DFT results

We ran harmonic transition-state theory on r²SCAN+rVV10//rev-vdW-DF2 on the reaction Ti(N(CH3)2)4* + H* → Ti(N(CH3)2)3* + HN(CH3)2* on Si-terminated C54-TiSi2(111) (remark: the same calculation in rev-vdW-DF2 missed its lab check on barriers; a lower path, on which other bonds change too, may exist; the barrier may be far too high, as the path may not begin at the reactant's lowest pose; only an estimate, as no saddle converged) and found that its log10 of the forward rate coefficient in s⁻¹ per surface site at 200 °C, for unit coverages of the reactants is 1.1, its log10 of the forward rate coefficient in s⁻¹ per surface site at 300 °C, for unit coverages of the reactants is 3.5, its log10 of the forward rate coefficient in s⁻¹ per surface site at 400 °C, for unit coverages of the reactants is 5.3 and its log10 of the backward rate constant in site⁻¹ s⁻¹ at 300 °C and unit coverages is 2.2.
When HCl(ads) → Cl(ads) + H(ads) on Rh(111) with 4.0 Cl atoms per nm² preadsorbed (simulation cell of 1.01 nm² in the surface plane) is calculated with harmonic transition-state theory on RPBE//rev-vdW-DF2 (remark: an adsorbed state may be short-lived; the saddle is mainly another motion than the bond's breaking; the reactant is unbound in this method, so this means little), the log10(k_f/s⁻¹) at 200 °C is 12.8, the log10(k_f/s⁻¹) at 300 °C is 12.9 and the log10(k_f/s⁻¹) at 400 °C is 12.9.
We ran harmonic transition-state theory on r²SCAN+rVV10//rev-vdW-DF2 on the reaction cyclo[CCH2CH2CHCCHCH2CH]* + O* → cyclo[CCCH2CH2CCHCH2CH]* + OH* on Ir(111) (remark: the same calculation in rev-vdW-DF2 missed its lab check on barriers) and found that its log10 of the forward rate coefficient in s⁻¹ per surface site at 200 °C, for unit coverages of the reactants is 0.2, its log10 of the forward rate coefficient in s⁻¹ per surface site at 300 °C, for unit coverages of the reactants is 2.5, its log10 of the forward rate coefficient in s⁻¹ per surface site at 400 °C, for unit coverages of the reactants is 4.1 and its log10 of the backward rate constant in site⁻¹ s⁻¹ at 300 °C and unit coverages is 1.1.
When the reaction HI* → H* + I* on Al-terminated θ-CuAl2(001) precovered with 13.7 O per nm² (1.46 nm² cell) is calculated with harmonic transition-state theory on rev-vdW-DF2 (remark: this method missed its lab check on clean surfaces' barriers; the surface itself rearranges; the layer rearranges into a lower form than its reference; an adsorbed state may be short-lived; the layer has a lower arrangement that the search missed; the barrier may be far too high, as the path may not begin at the reactant's lowest pose; the saddle has no imaginary mode on a rigid slab; counts from the reactant's rearranged layer; the top may be too high, as its layer is in a higher form than the reactant's; may include a further rebuilding of the surface; the saddle is mainly another motion than the bond's breaking), the log10(k_f/s⁻¹) at 200 °C is 2.2, the log10(k_f/s⁻¹) at 300 °C is 3.9 and the log10(k_f/s⁻¹) at 400 °C is 5.1.
We ran harmonic transition-state theory on r²SCAN+rVV10//rev-vdW-DF2 on the reaction CH3CH2C* → CH3CHC* + H* on Ru(10-15) (remark: the same calculation in rev-vdW-DF2 missed its lab check on barriers) and found that its log10(k_f/s⁻¹) at 200 °C is 9.1, its log10(k_f/s⁻¹) at 300 °C is 9.7, its log10(k_f/s⁻¹) at 400 °C is 10.1 and its log10 of the backward rate constant in site⁻¹ s⁻¹ at 300 °C and unit coverages is 4.2.
We ran harmonic transition-state theory on RPBE//rev-vdW-DF2 on CH2CCHC(CH2)O(ads) → CH2CCHCCH2(ads) + O(ads) on the Mo(111) surface and found that its log10(k_f/s⁻¹) at 200 °C is 5.5, its log10(k_f/s⁻¹) at 300 °C is 6.9, its log10(k_f/s⁻¹) at 400 °C is 7.9 and its log10 of the backward rate constant in site⁻¹ s⁻¹ at 300 °C and unit coverages is 1.9.
When the reaction CNH2* → CNH* + H* on Al-terminated Al3Ti(110) is calculated with harmonic transition-state theory on r²SCAN+rVV10//rev-vdW-DF2 (remark: the same calculation in rev-vdW-DF2 missed its lab check on barriers), the log10(k_f/s⁻¹) at 200 °C is 1.6, the log10(k_f/s⁻¹) at 300 °C is 3.7, the log10(k_f/s⁻¹) at 400 °C is 5.1 and the log10 of the backward rate constant in site⁻¹ s⁻¹ at 300 °C and unit coverages is 3.8.
When Co(C2H5)Cl(ads) → Co(C2H4)Cl(ads) + H(ads) on the Co(0001) surface is calculated with harmonic transition-state theory on r²SCAN+rVV10//rev-vdW-DF2 (remark: the same calculation in rev-vdW-DF2 missed its lab check on barriers), the log10(k_f/s⁻¹) at 200 °C is 7.4, the log10(k_f/s⁻¹) at 300 °C is 8.3, the log10(k_f/s⁻¹) at 400 °C is 8.9 and the log10 of the backward rate constant in site⁻¹ s⁻¹ at 300 °C and unit coverages is 4.5.
We ran harmonic transition-state theory on r²SCAN+rVV10//rev-vdW-DF2 on the dissociation of adsorbed MoOCl into adsorbed MoCl and O on Mo/N-terminated β-Mo2N(001) (remark: the same calculation in rev-vdW-DF2 missed its lab check on barriers) and found that its log10(k_f/s⁻¹) at 200 °C is -5.6, its log10(k_f/s⁻¹) at 300 °C is -2.3, its log10(k_f/s⁻¹) at 400 °C is 0.0 and its log10 of the backward rate constant in site⁻¹ s⁻¹ at 300 °C and unit coverages is 8.6.
We ran harmonic transition-state theory on r²SCAN+rVV10//rev-vdW-DF2 on loss of one H atom from adsorbed HCN to the surface, forming CN* and H*, on Si-terminated TaSi2(10-12) (remark: the same calculation in rev-vdW-DF2 missed its lab check on barriers; the surface itself rearranges) and found that its log10(k_f/s⁻¹) at 200 °C is 3.1, its log10(k_f/s⁻¹) at 300 °C is 5.0, its log10(k_f/s⁻¹) at 400 °C is 6.4, its log10 of the backward rate constant in site⁻¹ s⁻¹ at 300 °C and unit coverages is 6.6 and its log₁₀ of the surface reaction probability per collision from the gas phase at 300 °C is 0.0.
We ran harmonic transition-state theory on rev-vdW-DF2 on the reaction SiH2I2* → SiHI2* + H* on Si-terminated tetragonal MoSi2(112) precovered with 12.1 O per nm² (1.24 nm² cell) (remark: this method missed its lab check on clean surfaces' barriers; the surface itself rearranges; the layer has a lower arrangement that the search missed; may include a further rebuilding of the surface) and found that its log10(k_f/s⁻¹) at 200 °C is 1.9, its log10(k_f/s⁻¹) at 300 °C is 3.7, its log10(k_f/s⁻¹) at 400 °C is 5.0 and its log10 of the backward rate constant in site⁻¹ s⁻¹ at 300 °C and unit coverages is 0.6.
We ran harmonic transition-state theory on RPBE//rev-vdW-DF2 on loss of one Cl atom from adsorbed RuCl2(CO) to the surface, forming RuCl(CO)* and Cl*, on Al-terminated RuAl(100) and found that its log10(k_f/s⁻¹) at 200 °C is 11.9, its log10(k_f/s⁻¹) at 300 °C is 12.1, its log10(k_f/s⁻¹) at 400 °C is 12.2 and its log10 of the backward rate constant in site⁻¹ s⁻¹ at 300 °C and unit coverages is 6.2.
We ran harmonic transition-state theory on rev-vdW-DF2 on the reaction W(CH2)* → W* + CH2* on Si-terminated tetragonal WSi2(112) (remark: this method missed its lab check on barriers) and found that its log10(k_f/s⁻¹) at 200 °C is -1.0, its log10(k_f/s⁻¹) at 300 °C is 1.4 and its log10(k_f/s⁻¹) at 400 °C is 3.2.
We ran harmonic transition-state theory on RPBE//rev-vdW-DF2 on BC* dissociation into B* and C* on the Si-terminated NbSi2(10-12) surface (remark: the saddle has no imaginary mode on a rigid slab; the surface itself rearranges; the barrier may be too low, as DFT didn't follow the whole path) and found that its log10(k_f/s⁻¹) at 200 °C is -1.4, its log10(k_f/s⁻¹) at 300 °C is 1.1, its log10(k_f/s⁻¹) at 400 °C is 2.9 and its log10 of the backward rate constant in site⁻¹ s⁻¹ at 300 °C and unit coverages is 5.1.
We ran harmonic transition-state theory on rev-vdW-DF2 on the reaction NH2CH2CH2NH2* → NH2CH2CH2NH* + H* on Al/Ni-terminated NiAl(110) (remark: this method missed its lab check on barriers) and found that its log10(k_f/s⁻¹) at 200 °C is 5.9, its log10(k_f/s⁻¹) at 300 °C is 7.1, its log10(k_f/s⁻¹) at 400 °C is 7.9, its log10 of the backward rate constant in site⁻¹ s⁻¹ at 300 °C and unit coverages is 5.8 and its log₁₀ of the surface reaction probability per collision from the gas phase at 300 °C is 0.0.
We ran harmonic transition-state theory on RPBE//rev-vdW-DF2 on the reaction SiHF2* → SiHF* + F* on Si-terminated NiSi2(111) and found that its log10(k_f/s⁻¹) at 200 °C is 1.1, its log10(k_f/s⁻¹) at 300 °C is 3.0, its log10(k_f/s⁻¹) at 400 °C is 4.4 and its log10 of the backward rate constant in site⁻¹ s⁻¹ at 300 °C and unit coverages is 4.1.
When the reaction CH2NCH* → CHNCH* + H* on Al/Co-terminated CoAl(110) is calculated with harmonic transition-state theory on rev-vdW-DF2 (remark: this method missed its lab check on barriers), the log10(k_f/s⁻¹) at 200 °C is 6.0, the log10(k_f/s⁻¹) at 300 °C is 7.5, the log10(k_f/s⁻¹) at 400 °C is 8.5 and the log10 of the backward rate constant in site⁻¹ s⁻¹ at 300 °C and unit coverages is 6.9.
When loss of one F atom from adsorbed SiF4 to the surface, forming SiF3* and F*, on Si-terminated CoSi2(111) is calculated with harmonic transition-state theory on RPBE//rev-vdW-DF2, the log10(k_f/s⁻¹) at 200 °C is -2.0, the log10(k_f/s⁻¹) at 300 °C is 0.5, the log10(k_f/s⁻¹) at 400 °C is 2.2, the log10 of the backward rate constant in site⁻¹ s⁻¹ at 300 °C and unit coverages is -0.4 and the log₁₀ of the surface reaction probability per collision from the gas phase at 300 °C is -15.4.
When the surface reaction Ti(NH)Br3_ads → Ti(NH)Br2_ads + Br_ads on TiN(100), N/Ti termination is calculated with harmonic transition-state theory on RPBE//rev-vdW-DF2, the log10(k_f/s⁻¹) at 200 °C is 6.8, the log10(k_f/s⁻¹) at 300 °C is 7.9, the log10(k_f/s⁻¹) at 400 °C is 8.6 and the log10 of the backward rate constant in site⁻¹ s⁻¹ at 300 °C and unit coverages is 8.4.
We ran harmonic transition-state theory on optB88-vdW//rev-vdW-DF2 on CH3CH(CH)NCHCNC(CH2)CH2(ads) → CH3CH(C)NCHCNC(CH2)CH2(ads) + H(ads) on the Ni(111) surface (remark: the same calculation in rev-vdW-DF2 missed its lab check on barriers) and found that its log10(k_f/s⁻¹) at 200 °C is 7.6, its log10(k_f/s⁻¹) at 300 °C is 8.6, its log10(k_f/s⁻¹) at 400 °C is 9.2 and its log10 of the backward rate constant in site⁻¹ s⁻¹ at 300 °C and unit coverages is 6.9.
When the reaction CH3N(C)CHCHN(CH2)CH2* → CH2N(CH2)CHCH* + CH3NC* on Ni-terminated δ-Ni2Si(100) (axes b < a < c) is calculated with harmonic transition-state theory on r²SCAN+rVV10//rev-vdW-DF2 (remark: the same calculation in rev-vdW-DF2 missed its lab check on barriers), the log10(k_f/s⁻¹) at 200 °C is -1.5, the log10(k_f/s⁻¹) at 300 °C is 1.1, the log10(k_f/s⁻¹) at 400 °C is 2.9 and the log10 of the backward rate constant in site⁻¹ s⁻¹ at 300 °C and unit coverages is -3.4.
When the surface reaction CH3N(CH2)CH2_ads → CH3N(CH)CH2_ads + H_ads on RhAl(110), Al/Rh termination is calculated with harmonic transition-state theory on r²SCAN+rVV10//rev-vdW-DF2 (remark: the same calculation in rev-vdW-DF2 missed its lab check on barriers), the log10(k_f/s⁻¹) at 200 °C is 5.3, the log10(k_f/s⁻¹) at 300 °C is 6.7, the log10(k_f/s⁻¹) at 400 °C is 7.6 and the log10 of the backward rate constant in site⁻¹ s⁻¹ at 300 °C and unit coverages is 4.7.
We ran harmonic transition-state theory on optB88-vdW//rev-vdW-DF2 on the elementary step HCO* → CH* + O* on CoSi(100) (Co/Si termination, Si precoverage 13.7 nm⁻²) (simulation cell of 1.17 nm² in the surface plane) (remark: the same calculation in rev-vdW-DF2 missed its lab check on clean surfaces' barriers; the surface itself rearranges; the barrier may be far too high, as the path may not begin at the reactant's lowest pose) and found that its log10(k_f/s⁻¹) at 200 °C is 1.1, its log10(k_f/s⁻¹) at 300 °C is 3.2 and its log10(k_f/s⁻¹) at 400 °C is 4.7.
When the reaction Ti(cyclo[CCHCHCHCHCH])(C6H6)* → Ti(C6H6)* + cyclo[CCHCHCHCHCH]* on Al-terminated γ-TiAl(110) is calculated with harmonic transition-state theory on optB88-vdW//rev-vdW-DF2 (remark: the same calculation in rev-vdW-DF2 missed its lab check on barriers; the program warned about an electronic state), the log10(k_f/s⁻¹) at 200 °C is 11.0, the log10(k_f/s⁻¹) at 300 °C is 11.3, the log10(k_f/s⁻¹) at 400 °C is 11.5 and the log10 of the backward rate constant in site⁻¹ s⁻¹ at 300 °C and unit coverages is 9.2.